DFT results

tetragonal Mg3AgCu2 in P4/mmm, #123; rev-vdW-DF2; N(E) within ~0.2 eV of EF: 0.322 states/eV per atom
tetragonal HfNiGe2(100) surface in P4/nmm, #129, 5.7 Å slab; r2SCAN; N(E) within ~0.2 eV of EF: 0.566 states/eV per atom
MnFe3Co, film, in (010) orientation,, ~8 Å thick, indexed on the ordered crystal's axes; HSE06; N(E) within ~0.2 eV of EF: 0.334 states/eV per atom; spin polarisation near the Fermi level: -39.90 %; maximum site-projected spin moment: 3.871 μ_B
monoclinic TaSnSe4 in C2/m, #12, 2D sheet, 2 ML; TASK; N(E) within ~0.2 eV of EF: 0.387 states/eV per atom
Mn6FeCo5 in Immm, (001) surface, 5.9 Å film; HISS; N(E) within ~0.2 eV of EF: 0.170 states/eV per atom; spin polarisation near the Fermi level: 49.35 %; maximum site-projected spin moment: 4.001 μ_B
orthorhombic CuAl5(110) surface in Pmmm, #47, 11.2 Å slab; LDA (remark: doubtful); N(E) within ~0.2 eV of EF: 0.416 states/eV per atom
orthorhombic Ba2AuCu(010) surface in Amm2, #38, 9.1 Å slab; BLYP (remark: doubtful); N(E) within ~0.2 eV of EF: 0.827 states/eV per atom
Au2Sn2Sb in Cmc21, (010) surface, 6.3 Å film; PBEsol (remark: doubtful); N(E) within ~0.2 eV of EF: 0.511 states/eV per atom
TaNb8, film, in (100) orientation,, ≈10 Å thick, Nb → Cr substitution at the outermost Nb sites; r2SCAN (remark: doubtful); N(E) within ~0.2 eV of EF: 1.096 states/eV per atom
rhombohedral Y3Se2(10-11) surface in R-3c, #167, 8.5 Å slab; r2SCAN; N(E) within ~0.2 eV of EF: 0.806 states/eV per atom
orthorhombic BaIr2Sn2 in Fddd, #70; MS0; N(E) within ~0.2 eV of EF: 0.572 states/eV per atom
ZrNiSi2 in Cmcm, (001) surface, 9.6 Å film; BEEF-vdW; N(E) within ~0.2 eV of EF: 0.441 states/eV per atom
tetragonal SrRhZn(100) surface in P4/nmm, #129, 11.2 Å slab; PBEsol (remark: doubtful); N(E) within ~0.2 eV of EF: 0.523 states/eV per atom
tetragonal SrPtAgGa2(100) surface in P4/nmm, #129, 8.8 Å slab; HSE06 (remark: doubtful); N(E) within ~0.2 eV of EF: 0.464 states/eV per atom
hexagonal TaCo(10-10) surface in P63/mmc, #194, 12.9 Å slab; HSE06; N(E) within ~0.2 eV of EF: 0.767 states/eV per atom
ZrTi2Ni9 in R-3m, (0001) surface, 18.7 Å film; HSE12s; N(E) within ~0.2 eV of EF: 0.154 states/eV per atom